Calculated properties

additional H atom in a-Ta75Si25, mean across simulation cells, at the energetically most favorable site by DFT (r2SCAN) (remark: a learned potential made the glass) -> minimum H–host separation 1.97 angstrom, CN of H 4